Computed values

With binary-encounter-Bethe (BEB) theory on G0W0 levels//ωB97X-D3(BJ), we obtain for gaseous BMe(NMe3) (name: methyl(trimethylamine)boron) (remark: not checked against measurements) an electron-impact total ionization cross section (TICS) at 50 eV of 17.5 Å², an electron-impact total ionization cross section (TICS) at 70 eV of 18.1 Å², an electron-impact total ionization cross section (TICS) at 100 eV of 17.3 Å², an electron-impact total ionization cross section (TICS) at 200 eV of 13.4 Å², an electron-impact total ionization cross section (TICS) at 500 eV of 7.71 Å² and an electron-impact total ionization cross section (TICS) at 1000 eV of 4.64 Å².
With binary-encounter-Bethe (BEB) theory on G0W0 levels//ωB97X-D3(BJ), we obtain for gaseous La(NH2)(NEtMe)2 (name: amidobis(ethylmethylamido)lanthanum) (remark: not checked against measurements) an electron-impact total ionization cross section (TICS) at 50 eV of 32.3 Å², an electron-impact total ionization cross section (TICS) at 70 eV of 33.7 Å², an electron-impact total ionization cross section (TICS) at 100 eV of 32.5 Å², an electron-impact total ionization cross section (TICS) at 200 eV of 25.4 Å², an electron-impact total ionization cross section (TICS) at 500 eV of 14.7 Å² and an electron-impact total ionization cross section (TICS) at 1000 eV of 8.88 Å².
With binary-encounter-Bethe (BEB) theory on G0W0 levels//ωB97X-D3(BJ), we obtain for gaseous Sc(MeCp) (name: (methylcyclopentadienyl)scandium) (remark: not checked against measurements) an electron-impact total ionization cross section (TICS) at 50 eV of 19.9 Å², an electron-impact total ionization cross section (TICS) at 70 eV of 20.4 Å², an electron-impact total ionization cross section (TICS) at 100 eV of 19.4 Å², an electron-impact total ionization cross section (TICS) at 200 eV of 15.0 Å², an electron-impact total ionization cross section (TICS) at 500 eV of 8.68 Å² and an electron-impact total ionization cross section (TICS) at 1000 eV of 5.24 Å².
With binary-encounter-Bethe (BEB) theory on G0W0 levels//ωB97X-D3(BJ), we obtain for gaseous CuCp(C2Me2) (name: (2-butyne)(cyclopentadienyl)copper) (remark: not checked against measurements) an electron-impact total ionization cross section (TICS) at 50 eV of 24.1 Å², an electron-impact total ionization cross section (TICS) at 70 eV of 25.9 Å², an electron-impact total ionization cross section (TICS) at 100 eV of 25.8 Å², an electron-impact total ionization cross section (TICS) at 200 eV of 21.4 Å², an electron-impact total ionization cross section (TICS) at 500 eV of 13.3 Å² and an electron-impact total ionization cross section (TICS) at 1000 eV of 8.28 Å².
Calculations on gaseous PtMe2(cod) (name: (1,5-cyclooctadiene)dimethylplatinum) with binary-encounter-Bethe (BEB) theory on G0W0 levels//ωB97X-D3(BJ) (remark: not checked against measurements) yield an electron-impact total ionization cross section (TICS) at 50 eV of 35.3 Å², an electron-impact total ionization cross section (TICS) at 70 eV of 36.8 Å², an electron-impact total ionization cross section (TICS) at 100 eV of 35.4 Å², an electron-impact total ionization cross section (TICS) at 200 eV of 27.8 Å², an electron-impact total ionization cross section (TICS) at 500 eV of 16.2 Å² and an electron-impact total ionization cross section (TICS) at 1000 eV of 9.77 Å².
Calculations on gaseous CoCp2 (name: bis(cyclopentadienyl)cobalt) with binary-encounter-Bethe (BEB) theory on G0W0 levels//ωB97X-D3(BJ) (remark: not checked against measurements; a ground state's spin is unsure) yield an electron-impact total ionization cross section (TICS) at 50 eV of 27.3 Å², an electron-impact total ionization cross section (TICS) at 70 eV of 28.9 Å², an electron-impact total ionization cross section (TICS) at 100 eV of 28.4 Å², an electron-impact total ionization cross section (TICS) at 200 eV of 23.1 Å², an electron-impact total ionization cross section (TICS) at 500 eV of 14.0 Å² and an electron-impact total ionization cross section (TICS) at 1000 eV of 8.65 Å².
Calculations on gaseous Zr(SH) (name: (sulfanyl)zirconium) with binary-encounter-Bethe (BEB) theory on G0W0 levels//ωB97X-D3(BJ) (remark: not checked against measurements; a ground state's spin is unsure) yield an electron-impact total ionization cross section (TICS) at 50 eV of 12.2 Å², an electron-impact total ionization cross section (TICS) at 70 eV of 11.9 Å², an electron-impact total ionization cross section (TICS) at 100 eV of 10.8 Å², an electron-impact total ionization cross section (TICS) at 200 eV of 7.92 Å², an electron-impact total ionization cross section (TICS) at 500 eV of 4.39 Å² and an electron-impact total ionization cross section (TICS) at 1000 eV of 2.60 Å².
Calculations on gaseous TaO(NH2) (name: amidooxotantalum) with binary-encounter-Bethe (BEB) theory on G0W0 levels//ωB97X-D3(BJ) (remark: not checked against measurements; spin-contaminated) yield an electron-impact total ionization cross section (TICS) at 50 eV of 9.72 Å², an electron-impact total ionization cross section (TICS) at 70 eV of 10.1 Å², an electron-impact total ionization cross section (TICS) at 100 eV of 9.73 Å², an electron-impact total ionization cross section (TICS) at 200 eV of 7.74 Å², an electron-impact total ionization cross section (TICS) at 500 eV of 4.59 Å² and an electron-impact total ionization cross section (TICS) at 1000 eV of 2.80 Å².
Calculations on gaseous ReI (name: rhenium monoiodide) with binary-encounter-Bethe (BEB) theory on G0W0 levels//ωB97X-D3(BJ) (remark: not checked against measurements; a ground state's spin is unsure) yield an electron-impact total ionization cross section (TICS) at 50 eV of 12.1 Å², an electron-impact total ionization cross section (TICS) at 70 eV of 11.9 Å², an electron-impact total ionization cross section (TICS) at 100 eV of 11.0 Å², an electron-impact total ionization cross section (TICS) at 200 eV of 8.19 Å², an electron-impact total ionization cross section (TICS) at 500 eV of 4.60 Å² and an electron-impact total ionization cross section (TICS) at 1000 eV of 2.74 Å².
With binary-encounter-Bethe (BEB) theory on G0W0 levels//ωB97X-D3(BJ), we obtain for gaseous AlCpH (name: (cyclopentadienyl)hydridoaluminium) (remark: not checked against measurements) an electron-impact total ionization cross section (TICS) at 50 eV of 15.6 Å², an electron-impact total ionization cross section (TICS) at 70 eV of 15.9 Å², an electron-impact total ionization cross section (TICS) at 100 eV of 15.0 Å², an electron-impact total ionization cross section (TICS) at 200 eV of 11.5 Å², an electron-impact total ionization cross section (TICS) at 500 eV of 6.54 Å² and an electron-impact total ionization cross section (TICS) at 1000 eV of 3.92 Å².
With binary-encounter-Bethe (BEB) theory on Hartree-Fock orbitals with an ωB97M-V threshold, we obtain for gaseous W(CO)4(thf) (name: tetracarbonyl(tetrahydrofuran)tungsten) (remark: not checked against measurements) an electron-impact total ionization cross section (TICS) at 50 eV of 24.4 Å², an electron-impact total ionization cross section (TICS) at 70 eV of 26.6 Å², an electron-impact total ionization cross section (TICS) at 100 eV of 26.7 Å², an electron-impact total ionization cross section (TICS) at 200 eV of 22.1 Å², an electron-impact total ionization cross section (TICS) at 500 eV of 13.5 Å² and an electron-impact total ionization cross section (TICS) at 1000 eV of 8.29 Å².
With binary-encounter-Bethe (BEB) theory on G0W0 levels//ωB97X-D3(BJ), we obtain for gaseous Ag(PMe3) (name: (trimethylphosphine)silver) (remark: not checked against measurements) an electron-impact total ionization cross section (TICS) at 50 eV of 19.7 Å², an electron-impact total ionization cross section (TICS) at 70 eV of 20.4 Å², an electron-impact total ionization cross section (TICS) at 100 eV of 19.6 Å², an electron-impact total ionization cross section (TICS) at 200 eV of 15.4 Å², an electron-impact total ionization cross section (TICS) at 500 eV of 9.08 Å² and an electron-impact total ionization cross section (TICS) at 1000 eV of 5.52 Å².
Calculations on gaseous Al(MeCp) (name: (methylcyclopentadienyl)aluminium) with binary-encounter-Bethe (BEB) theory on G0W0 levels//ωB97X-D3(BJ) (remark: not checked against measurements) yield an electron-impact total ionization cross section (TICS) at 50 eV of 18.1 Å², an electron-impact total ionization cross section (TICS) at 70 eV of 18.5 Å², an electron-impact total ionization cross section (TICS) at 100 eV of 17.5 Å², an electron-impact total ionization cross section (TICS) at 200 eV of 13.4 Å², an electron-impact total ionization cross section (TICS) at 500 eV of 7.66 Å² and an electron-impact total ionization cross section (TICS) at 1000 eV of 4.59 Å².
Calculations on gaseous Co(NO) (name: nitrosylcobalt) with binary-encounter-Bethe (BEB) theory on G0W0 levels//ωB97X-D3(BJ) (remark: not checked against measurements; a ground state's spin is unsure; spin-contaminated; lacks the spin-orbit correction) yield an electron-impact total ionization cross section (TICS) at 50 eV of 7.07 Å², an electron-impact total ionization cross section (TICS) at 70 eV of 7.74 Å², an electron-impact total ionization cross section (TICS) at 100 eV of 7.96 Å², an electron-impact total ionization cross section (TICS) at 200 eV of 7.10 Å², an electron-impact total ionization cross section (TICS) at 500 eV of 4.72 Å² and an electron-impact total ionization cross section (TICS) at 1000 eV of 3.03 Å².
With binary-encounter-Bethe (BEB) theory on G0W0 levels//ωB97X-D3(BJ), we obtain for gaseous Ta(NtBu)H (name: (tert-butylimido)hydridotantalum) (remark: not checked against measurements; a ground state's spin is unsure; spin-contaminated; lacks the spin-orbit correction) an electron-impact total ionization cross section (TICS) at 50 eV of 20.5 Å², an electron-impact total ionization cross section (TICS) at 70 eV of 21.0 Å², an electron-impact total ionization cross section (TICS) at 100 eV of 20.1 Å², an electron-impact total ionization cross section (TICS) at 200 eV of 15.5 Å², an electron-impact total ionization cross section (TICS) at 500 eV of 8.97 Å² and an electron-impact total ionization cross section (TICS) at 1000 eV of 5.40 Å².
Calculations on gaseous MnH(CO)2 (name: dicarbonylhydridomanganese) with binary-encounter-Bethe (BEB) theory on G0W0 levels//ωB97X-D3(BJ) (remark: not checked against measurements; a ground state's spin is unsure) yield an electron-impact total ionization cross section (TICS) at 50 eV of 9.48 Å², an electron-impact total ionization cross section (TICS) at 70 eV of 10.4 Å², an electron-impact total ionization cross section (TICS) at 100 eV of 10.5 Å², an electron-impact total ionization cross section (TICS) at 200 eV of 9.07 Å², an electron-impact total ionization cross section (TICS) at 500 eV of 5.76 Å² and an electron-impact total ionization cross section (TICS) at 1000 eV of 3.61 Å².